Calculated properties

monoclinic Mo2WHfSeTe7 [Pm] was studied in LDA (remark: doubtful: it includes the strain energy of another functional's geometry), where its energy of mixing from W2Mo2SeTe7 and Hf2Mo2SeTe7 in the Pm structure equals 6.154 meV/atom.